Relaxed structures from a DFT study of atomic Cl adsorbed on Si-terminated NbSi2(10-12) precovered with 5.2 Cl per nm²

They can include metastable forms and reference structures, such as a clean host or a free molecule. Learned potentials proposed many of the starting structures, and made any amorphous part.

A slab (Cl8Nb27Si60), relaxed in rev-vdW-DF2 with the first 45 atoms held:
95
Lattice="14.3393 0 0 -4.658 10.7008 0 0 0 22.5" pbc="T T F"
Si 10.837 1.617 6
Si 6.56 2.243 6.037
Si -0.275 5.184 6
Si 9.787 5.81 6.037
Si 2.952 8.751 6
Si -1.325 9.377 6.037
Si 13.782 0.504 6.487
Si 2.67 4.071 6.487
Si 5.897 7.638 6.487
Nb 8.364 0.541 6.881
Si 4.105 1.081 6.863
Nb 11.592 4.108 6.881
Si 7.332 4.648 6.863
Nb 0.479 7.674 6.881
Si 10.559 8.215 6.863
Nb 0.284 2.986 7.313
Nb 3.511 6.553 7.313
Nb 6.738 10.12 7.313
Nb 1.702 0.082 7.744
Nb 4.929 3.648 7.744
Nb 8.156 7.215 7.744
Si 9.119 3.031 7.763
Si -1.993 6.598 7.763
Si 1.234 10.165 7.763
Si 12.238 1.901 8.138
Si 1.126 5.468 8.138
Si 4.353 9.035 8.138
Si 6.803 2.023 8.588
Si 2.526 2.649 8.626
Si 10.03 5.59 8.588
Si 5.753 6.216 8.626
Si -1.082 9.157 8.588
Si 8.981 9.783 8.626
Si 9.748 0.911 9.076
Si -1.364 4.478 9.076
Si 1.863 8.045 9.076
Nb 4.331 0.947 9.47
Si 0.071 1.487 9.451
Nb 7.558 4.514 9.47
Si 3.298 5.054 9.451
Nb 10.785 8.081 9.47
Si 6.525 8.621 9.451
Nb 10.589 3.393 9.901
Nb -0.523 6.96 9.901
Nb 2.704 10.526 9.901
Nb 12.01 0.496 10.286
Si 5.091 3.434 10.328
Nb 0.9 4.08 10.324
Si 8.322 7.001 10.326
Nb 4.125 7.634 10.29
Si -2.787 10.558 10.33
Si 8.225 2.3 10.701
Si 11.429 5.886 10.705
Si 0.343 9.421 10.705
Si 12.838 3.069 11.145
Si 4.95 10.197 11.139
Si 2.709 2.415 11.233
Si 5.929 5.989 11.243
Si 1.742 6.703 11.155
Si 9.149 9.542 11.255
Si 5.731 1.335 11.736
Si 8.96 4.893 11.748
Si -2.192 8.45 11.739
Nb 0.258 1.367 12.002
Nb 3.516 4.972 12.002
Nb 6.732 8.528 11.992
Si 10.471 1.847 12.168
Si -0.664 5.405 12.161
Si 2.619 8.979 12.199
Nb 3.351 0.217 12.446
Nb 6.588 3.784 12.435
Nb 9.814 7.338 12.427
Nb 8.006 0.812 12.824
Nb 11.231 4.395 12.834
Si 12.236 0.284 12.902
Si 4.426 7.412 12.915
Nb 0.045 7.973 12.877
Si 1.074 3.658 12.953
Si 4.23 2.782 13.125
Si 7.445 6.346 13.13
Si -3.647 9.9 13.146
Si 1.569 5.882 13.436
Si 8.914 3.111 13.493
Si -2.157 6.745 13.543
Si 1.029 10.277 13.463
Si 12.935 2.622 13.736
Si 5.281 9.955 13.734
Cl 3.397 1.579 14.765
Cl 6.634 5.135 14.769
Cl 9.889 8.681 14.775
Cl 6.771 0.39 15.162
Cl 9.994 3.995 15.157
Cl 1.137 7.071 15.197
Cl 13.295 2.218 15.783
Cl 5.587 9.517 15.78

A slab (Cl8Nb27Si60), relaxed in rev-vdW-DF2 with the first 45 atoms held:
95
Lattice="14.3393 0 0 -4.658 10.7008 0 0 0 22.5" pbc="T T F"
Si 10.837 1.617 6
Si 6.56 2.243 6.037
Si -0.275 5.184 6
Si 9.787 5.81 6.037
Si 2.952 8.751 6
Si -1.325 9.377 6.037
Si 13.782 0.504 6.487
Si 2.67 4.071 6.487
Si 5.897 7.638 6.487
Nb 8.364 0.541 6.881
Si 4.105 1.081 6.863
Nb 11.592 4.108 6.881
Si 7.332 4.648 6.863
Nb 0.479 7.674 6.881
Si 10.559 8.215 6.863
Nb 0.284 2.986 7.313
Nb 3.511 6.553 7.313
Nb 6.738 10.12 7.313
Nb 1.702 0.082 7.744
Nb 4.929 3.648 7.744
Nb 8.156 7.215 7.744
Si 9.119 3.031 7.763
Si -1.993 6.598 7.763
Si 1.234 10.165 7.763
Si 12.238 1.901 8.138
Si 1.126 5.468 8.138
Si 4.353 9.035 8.138
Si 6.803 2.023 8.588
Si 2.526 2.649 8.626
Si 10.03 5.59 8.588
Si 5.753 6.216 8.626
Si -1.082 9.157 8.588
Si 8.981 9.783 8.626
Si 9.748 0.911 9.076
Si -1.364 4.478 9.076
Si 1.863 8.045 9.076
Nb 4.331 0.947 9.47
Si 0.071 1.487 9.451
Nb 7.558 4.514 9.47
Si 3.298 5.054 9.451
Nb 10.785 8.081 9.47
Si 6.525 8.621 9.451
Nb 10.589 3.393 9.901
Nb -0.523 6.96 9.901
Nb 2.704 10.526 9.901
Nb 12.012 0.499 10.287
Si 5.082 3.422 10.322
Nb 0.898 4.066 10.295
Si 8.32 7.001 10.332
Nb 4.128 7.636 10.292
Si -2.797 10.572 10.316
Si 8.218 2.298 10.702
Si 11.449 5.864 10.703
Si 0.338 9.43 10.705
Si 12.841 3.061 11.144
Si 1.733 6.626 11.15
Si 4.948 10.204 11.145
Si 2.717 2.44 11.239
Si 5.916 5.981 11.244
Si 9.147 9.553 11.26
Si 5.716 1.346 11.727
Si 8.937 4.885 11.758
Si -2.171 8.453 11.764
Nb 0.286 1.385 12.01
Nb 3.515 4.931 12.028
Nb 6.718 8.525 12.003
Si 10.461 1.846 12.177
Si -0.641 5.416 12.16
Si 2.547 9.002 12.2
Nb 3.354 0.221 12.393
Nb 6.552 3.778 12.432
Nb 9.807 7.342 12.449
Nb 7.983 0.812 12.827
Nb 11.221 4.374 12.823
Nb 0.112 7.947 12.831
Si 12.271 0.342 12.907
Si 1.172 3.924 12.922
Si 4.37 7.504 12.904
Si 7.43 6.338 13.127
Si -3.655 9.91 13.139
Si 4.112 2.633 13.229
Si 8.897 3.104 13.5
Si -2.193 6.662 13.501
Si 0.958 10.302 13.536
Si 2.12 6.489 13.748
Si 5.309 10.024 13.744
Si -1.087 2.937 13.754
Cl 6.563 5.138 14.748
Cl 9.836 8.687 14.763
Cl 6.786 0.451 15.164
Cl 9.998 3.977 15.154
Cl -1.097 7.52 15.165
Cl -0.808 2.459 15.79
Cl 2.449 6.032 15.782
Cl 5.636 9.567 15.779

A slab (Cl8Nb27Si60), relaxed in rev-vdW-DF2 with the first 45 atoms held:
95
Lattice="14.3393 0 0 -4.658 10.7008 0 0 0 22.5" pbc="T T F"
Si 10.837 1.617 6
Si 6.56 2.243 6.037
Si -0.275 5.184 6
Si 9.787 5.81 6.037
Si 2.952 8.751 6
Si -1.325 9.377 6.037
Si 13.782 0.504 6.487
Si 2.67 4.071 6.487
Si 5.897 7.638 6.487
Nb 8.364 0.541 6.881
Si 4.105 1.081 6.863
Nb 11.592 4.108 6.881
Si 7.332 4.648 6.863
Nb 0.479 7.674 6.881
Si 10.559 8.215 6.863
Nb 0.284 2.986 7.313
Nb 3.511 6.553 7.313
Nb 6.738 10.12 7.313
Nb 1.702 0.082 7.744
Nb 4.929 3.648 7.744
Nb 8.156 7.215 7.744
Si 9.119 3.031 7.763
Si -1.993 6.598 7.763
Si 1.234 10.165 7.763
Si 12.238 1.901 8.138
Si 1.126 5.468 8.138
Si 4.353 9.035 8.138
Si 6.803 2.023 8.588
Si 2.526 2.649 8.626
Si 10.03 5.59 8.588
Si 5.753 6.216 8.626
Si -1.082 9.157 8.588
Si 8.981 9.783 8.626
Si 9.748 0.911 9.076
Si -1.364 4.478 9.076
Si 1.863 8.045 9.076
Nb 4.331 0.947 9.47
Si 0.071 1.487 9.451
Nb 7.558 4.514 9.47
Si 3.298 5.054 9.451
Nb 10.785 8.081 9.47
Si 6.525 8.621 9.451
Nb 10.589 3.393 9.901
Nb -0.523 6.96 9.901
Nb 2.704 10.526 9.901
Nb 12.009 0.504 10.29
Si 5.1 3.437 10.334
Nb 0.904 4.067 10.284
Si 8.325 6.993 10.341
Nb 4.13 7.634 10.29
Si -2.795 10.568 10.335
Si 8.215 2.308 10.699
Si 11.446 5.857 10.703
Si 0.338 9.432 10.703
Si 1.727 6.638 11.145
Si 4.947 10.206 11.146
Si 12.842 3.078 11.156
Si 2.693 2.42 11.254
Si 5.918 5.977 11.267
Si 9.145 9.545 11.252
Si 5.726 1.323 11.749
Si 8.929 4.864 11.766
Si -2.168 8.45 11.76
Nb 0.267 1.395 12.006
Nb 3.495 4.953 12.001
Nb 6.721 8.521 12.006
Si 10.426 1.852 12.133
Si -0.637 5.419 12.183
Si 2.591 8.989 12.174
Nb 3.359 0.213 12.442
Nb 6.605 3.762 12.441
Nb 9.81 7.335 12.469
Nb 8.009 0.853 12.83
Nb 11.212 4.38 12.806
Nb 0.115 7.949 12.828
Si 12.249 0.377 12.902
Si 1.141 3.888 12.906
Si 4.385 7.476 12.913
Si 4.225 2.775 13.134
Si 7.455 6.328 13.141
Si -3.667 9.912 13.129
Si -2.195 6.664 13.517
Si 1.041 10.245 13.499
Si 9.058 3.172 13.638
Si 2.093 6.447 13.742
Si 5.336 10.073 13.747
Si 13.101 2.832 13.794
Cl 3.384 1.567 14.762
Cl 6.662 5.106 14.777
Cl 9.828 8.725 14.765
Cl 6.772 0.443 15.155
Cl -1.088 7.553 15.164
Cl -0.746 2.338 15.791
Cl 2.408 5.988 15.778
Cl 5.661 9.584 15.775

A slab (Cl9Nb27Si60), relaxed in rev-vdW-DF2 with the first 45 atoms held:
96
Lattice="14.3393 0 0 -4.658 10.7008 0 0 0 22.5" pbc="T T F"
Si 10.837 1.617 6
Si 6.56 2.243 6.037
Si -0.275 5.184 6
Si 9.787 5.81 6.037
Si 2.952 8.751 6
Si -1.325 9.377 6.037
Si 13.782 0.504 6.487
Si 2.67 4.071 6.487
Si 5.897 7.638 6.487
Nb 8.364 0.541 6.881
Si 4.105 1.081 6.863
Nb 11.592 4.108 6.881
Si 7.332 4.648 6.863
Nb 0.479 7.674 6.881
Si 10.559 8.215 6.863
Nb 0.284 2.986 7.313
Nb 3.511 6.553 7.313
Nb 6.738 10.12 7.313
Nb 1.702 0.082 7.744
Nb 4.929 3.648 7.744
Nb 8.156 7.215 7.744
Si 9.119 3.031 7.763
Si -1.993 6.598 7.763
Si 1.234 10.165 7.763
Si 12.238 1.901 8.138
Si 1.126 5.468 8.138
Si 4.353 9.035 8.138
Si 6.803 2.023 8.588
Si 2.526 2.649 8.626
Si 10.03 5.59 8.588
Si 5.753 6.216 8.626
Si -1.082 9.157 8.588
Si 8.981 9.783 8.626
Si 9.748 0.911 9.076
Si -1.364 4.478 9.076
Si 1.863 8.045 9.076
Nb 4.331 0.947 9.47
Si 0.071 1.487 9.451
Nb 7.558 4.514 9.47
Si 3.298 5.054 9.451
Nb 10.785 8.081 9.47
Si 6.525 8.621 9.451
Nb 10.589 3.393 9.901
Nb -0.523 6.96 9.901
Nb 2.704 10.526 9.901
Nb 12.012 0.501 10.287
Si 5.093 3.434 10.33
Nb 0.9 4.067 10.286
Si 8.32 7.001 10.33
Nb 4.127 7.635 10.286
Si -2.792 10.568 10.33
Si 8.22 2.297 10.702
Si 11.447 5.864 10.702
Si 0.335 9.431 10.702
Si 12.838 3.069 11.141
Si 1.726 6.636 11.142
Si 4.953 10.203 11.141
Si 2.692 2.417 11.247
Si 5.919 5.984 11.247
Si 9.146 9.551 11.247
Si 5.721 1.322 11.754
Si 8.948 4.889 11.754
Si -2.164 8.456 11.754
Nb 0.268 1.386 12
Nb 3.496 4.953 12
Nb 6.722 8.52 12
Si 10.469 1.844 12.17
Si -0.643 5.41 12.17
Si 2.584 8.978 12.17
Nb 3.354 0.214 12.442
Nb 6.581 3.781 12.442
Nb 9.808 7.348 12.442
Nb 7.997 0.808 12.825
Nb 11.224 4.375 12.825
Nb 0.112 7.942 12.825
Si 12.264 0.336 12.906
Si 1.153 3.903 12.905
Si 4.38 7.47 12.905
Si 4.215 2.772 13.13
Si 7.442 6.339 13.13
Si -3.67 9.906 13.13
Si 8.917 3.101 13.498
Si -2.195 6.668 13.498
Si 1.032 10.235 13.499
Si -1.143 2.874 13.745
Si 2.084 6.442 13.743
Si 5.312 10.009 13.745
Cl 3.385 1.569 14.765
Cl 6.611 5.136 14.765
Cl 9.835 8.704 14.764
Cl 6.783 0.404 15.159
Cl 10.01 3.971 15.159
Cl -1.103 7.54 15.159
Cl -0.825 2.409 15.78
Cl 2.401 5.977 15.78
Cl 5.629 9.545 15.781

A slab (Cl9Nb27Si60), relaxed in rev-vdW-DF2 with the first 45 atoms held:
96
Lattice="14.3393 0 0 -4.658 10.7008 0 0 0 22.5" pbc="T T F"
Si 10.837 1.617 6
Si 6.56 2.243 6.037
Si -0.275 5.184 6
Si 9.787 5.81 6.037
Si 2.952 8.751 6
Si -1.325 9.377 6.037
Si 13.782 0.504 6.487
Si 2.67 4.071 6.487
Si 5.897 7.638 6.487
Nb 8.364 0.541 6.881
Si 4.105 1.081 6.863
Nb 11.592 4.108 6.881
Si 7.332 4.648 6.863
Nb 0.479 7.674 6.881
Si 10.559 8.215 6.863
Nb 0.284 2.986 7.313
Nb 3.511 6.553 7.313
Nb 6.738 10.12 7.313
Nb 1.702 0.082 7.744
Nb 4.929 3.648 7.744
Nb 8.156 7.215 7.744
Si 9.119 3.031 7.763
Si -1.993 6.598 7.763
Si 1.234 10.165 7.763
Si 12.238 1.901 8.138
Si 1.126 5.468 8.138
Si 4.353 9.035 8.138
Si 6.803 2.023 8.588
Si 2.526 2.649 8.626
Si 10.03 5.59 8.588
Si 5.753 6.216 8.626
Si -1.082 9.157 8.588
Si 8.981 9.783 8.626
Si 9.748 0.911 9.076
Si -1.364 4.478 9.076
Si 1.863 8.045 9.076
Nb 4.331 0.947 9.47
Si 0.071 1.487 9.451
Nb 7.558 4.514 9.47
Si 3.298 5.054 9.451
Nb 10.785 8.081 9.47
Si 6.525 8.621 9.451
Nb 10.589 3.393 9.901
Nb -0.523 6.96 9.901
Nb 2.704 10.526 9.901
Nb 12.013 0.501 10.286
Si 5.093 3.434 10.33
Nb 0.9 4.068 10.286
Si 8.32 7.001 10.33
Nb 4.128 7.635 10.286
Si -2.792 10.568 10.33
Si 8.22 2.297 10.702
Si 11.447 5.864 10.701
Si 0.335 9.431 10.701
Si 12.838 3.07 11.141
Si 1.726 6.638 11.141
Si 4.953 10.203 11.142
Si 2.691 2.418 11.247
Si 5.919 5.984 11.247
Si 9.145 9.552 11.247
Si 5.721 1.322 11.755
Si 8.947 4.89 11.755
Si -2.165 8.457 11.754
Nb 0.268 1.387 12
Nb 3.495 4.954 11.999
Nb 6.723 8.521 12
Si 10.468 1.845 12.169
Si -0.645 5.412 12.168
Si 2.586 8.978 12.172
Nb 3.354 0.215 12.442
Nb 6.581 3.781 12.442
Nb 9.807 7.348 12.442
Nb 7.997 0.808 12.826
Nb 11.223 4.375 12.825
Nb 0.111 7.942 12.824
Si 12.265 0.34 12.906
Si 1.152 3.907 12.906
Si 4.383 7.47 12.907
Si 4.216 2.772 13.129
Si 7.441 6.339 13.13
Si -3.67 9.906 13.129
Si 8.917 3.102 13.499
Si -2.196 6.669 13.498
Si 1.032 10.235 13.498
Si -1.136 2.886 13.745
Si 2.088 6.448 13.745
Si 5.321 10.021 13.746
Cl 3.383 1.57 14.764
Cl 6.609 5.135 14.764
Cl 9.837 8.704 14.764
Cl 6.783 0.404 15.159
Cl 10.011 3.971 15.159
Cl -1.102 7.538 15.158
Cl -0.815 2.423 15.781
Cl 2.406 5.986 15.781
Cl 5.644 9.561 15.782

A slab (Cl9Nb27Si60), relaxed in rev-vdW-DF2 with the first 45 atoms held:
96
Lattice="14.3393 0 0 -4.658 10.7008 0 0 0 22.5" pbc="T T F"
Si 10.837 1.617 6
Si 6.56 2.243 6.037
Si -0.275 5.184 6
Si 9.787 5.81 6.037
Si 2.952 8.751 6
Si -1.325 9.377 6.037
Si 13.782 0.504 6.487
Si 2.67 4.071 6.487
Si 5.897 7.638 6.487
Nb 8.364 0.541 6.881
Si 4.105 1.081 6.863
Nb 11.592 4.108 6.881
Si 7.332 4.648 6.863
Nb 0.479 7.674 6.881
Si 10.559 8.215 6.863
Nb 0.284 2.986 7.313
Nb 3.511 6.553 7.313
Nb 6.738 10.12 7.313
Nb 1.702 0.082 7.744
Nb 4.929 3.648 7.744
Nb 8.156 7.215 7.744
Si 9.119 3.031 7.763
Si -1.993 6.598 7.763
Si 1.234 10.165 7.763
Si 12.238 1.901 8.138
Si 1.126 5.468 8.138
Si 4.353 9.035 8.138
Si 6.803 2.023 8.588
Si 2.526 2.649 8.626
Si 10.03 5.59 8.588
Si 5.753 6.216 8.626
Si -1.082 9.157 8.588
Si 8.981 9.783 8.626
Si 9.748 0.911 9.076
Si -1.364 4.478 9.076
Si 1.863 8.045 9.076
Nb 4.331 0.947 9.47
Si 0.071 1.487 9.451
Nb 7.558 4.514 9.47
Si 3.298 5.054 9.451
Nb 10.785 8.081 9.47
Si 6.525 8.621 9.451
Nb 10.589 3.393 9.901
Nb -0.523 6.96 9.901
Nb 2.704 10.526 9.901
Nb 12.007 0.501 10.34
Si 5.1 3.437 10.321
Nb 0.899 4.061 10.291
Si 8.31 7.012 10.341
Nb 4.125 7.633 10.304
Si -2.804 10.56 10.324
Si 8.173 2.3 10.688
Si 11.449 5.85 10.711
Si 0.319 9.437 10.698
Si 12.858 3.101 11.133
Si 1.734 6.638 11.141
Si 2.732 2.424 11.213
Si 5.946 6.005 11.232
Si 4.952 10.212 11.202
Si 9.149 9.555 11.255
Si 5.703 1.335 11.745
Si -2.151 8.457 11.745
Si 8.967 4.894 11.756
Nb 0.336 1.423 11.972
Si 10.314 1.847 12.04
Nb 3.507 4.957 11.995
Nb 6.717 8.522 12.019
Si -0.634 5.417 12.11
Si 2.531 8.974 12.109
Nb 3.35 0.223 12.422
Nb 6.58 3.797 12.431
Nb 9.837 7.327 12.437
Nb 7.933 0.827 12.849
Nb 0.113 7.922 12.827
Si 1.192 3.923 12.887
Nb 11.262 4.321 12.854
Si 12.377 1.144 12.984
Si 4.349 7.244 12.972
Si 4.214 2.786 13.14
Si 7.467 6.342 13.137
Si -3.646 9.911 13.11
Si 8.892 3.11 13.507
Si -2.18 6.638 13.48
Si 0.973 10.23 13.482
Si 4.597 9.47 13.566
Si 1.936 6.282 13.756
Si -0.882 3.172 13.902
Cl 7.18 10.027 14.227
Cl 3.337 1.587 14.754
Cl 6.652 5.121 14.784
Cl 10.025 8.655 14.783
Cl 6.644 0.484 15.154
Cl 10.049 3.907 15.166
Cl -1.082 7.478 15.163
Cl 2.288 5.848 15.799
Cl -0.525 2.775 15.938

A slab (Cl8Nb27Si60), relaxed in rev-vdW-DF2 with the first 45 atoms held:
95
Lattice="14.3393 0 0 -4.658 10.7008 0 0 0 22.5" pbc="T T F"
Si 10.837 1.617 6
Si 6.56 2.243 6.037
Si -0.275 5.184 6
Si 9.787 5.81 6.037
Si 2.952 8.751 6
Si -1.325 9.377 6.037
Si 13.782 0.504 6.487
Si 2.67 4.071 6.487
Si 5.897 7.638 6.487
Nb 8.364 0.541 6.881
Si 4.105 1.081 6.863
Nb 11.592 4.108 6.881
Si 7.332 4.648 6.863
Nb 0.479 7.674 6.881
Si 10.559 8.215 6.863
Nb 0.284 2.986 7.313
Nb 3.511 6.553 7.313
Nb 6.738 10.12 7.313
Nb 1.702 0.082 7.744
Nb 4.929 3.648 7.744
Nb 8.156 7.215 7.744
Si 9.119 3.031 7.763
Si -1.993 6.598 7.763
Si 1.234 10.165 7.763
Si 12.238 1.901 8.138
Si 1.126 5.468 8.138
Si 4.353 9.035 8.138
Si 6.803 2.023 8.588
Si 2.526 2.649 8.626
Si 10.03 5.59 8.588
Si 5.753 6.216 8.626
Si -1.082 9.157 8.588
Si 8.981 9.783 8.626
Si 9.748 0.911 9.076
Si -1.364 4.478 9.076
Si 1.863 8.045 9.076
Nb 4.331 0.947 9.47
Si 0.071 1.487 9.451
Nb 7.558 4.514 9.47
Si 3.298 5.054 9.451
Nb 10.785 8.081 9.47
Si 6.525 8.621 9.451
Nb 10.589 3.393 9.901
Nb -0.523 6.96 9.901
Nb 2.704 10.526 9.901
Nb 12.012 0.501 10.288
Si 5.097 3.434 10.325
Nb 0.896 4.062 10.286
Si 8.32 7.001 10.325
Nb 4.127 7.637 10.289
Si -2.788 10.571 10.326
Si 8.222 2.299 10.7
Si 11.446 5.865 10.701
Si 0.341 9.424 10.708
Si 12.839 3.068 11.14
Si 1.719 6.626 11.138
Si 4.953 10.201 11.141
Si 2.695 2.421 11.245
Si 5.919 5.984 11.243
Si 9.146 9.553 11.243
Si 5.729 1.324 11.744
Si -2.167 8.459 11.736
Si 8.951 4.89 11.75
Nb 0.272 1.391 12.001
Nb 3.501 4.954 12.005
Nb 6.727 8.524 11.996
Si 10.469 1.845 12.165
Si -0.636 5.425 12.174
Si 2.603 8.982 12.182
Nb 3.355 0.219 12.438
Nb 6.586 3.782 12.436
Nb 9.806 7.352 12.434
Nb 8.001 0.814 12.823
Nb 11.225 4.373 12.826
Si 12.262 0.332 12.905
Si 1.12 3.853 12.917
Si 4.402 7.464 12.911
Nb 0.084 7.967 12.868
Si 4.231 2.767 13.123
Si 7.444 6.337 13.123
Si -3.671 9.909 13.128
Si 8.919 3.106 13.494
Si -2.219 6.667 13.49
Si 1.036 10.26 13.493
Si 1.947 6.347 13.55
Si -1.215 2.794 13.742
Si 5.319 10.009 13.742
Cl 3.389 1.569 14.765
Cl 6.627 5.131 14.767
Cl 9.808 8.711 14.755
Cl 6.782 0.435 15.159
Cl 10.007 3.973 15.16
Cl -1.196 7.628 15.157
Cl -0.884 2.348 15.786
Cl 5.627 9.543 15.783
